Computed values

Calculations on ZnAl2ZrN4 in Pm with PBEsol yield an electron effective mass of 0.35 m_e.
With PBEsol, we obtain for cubic silver vanadium telluride Ag3VTe4 in P-43m, #215 (remark: doubtful) an electron effective mass of 2.77 m_e.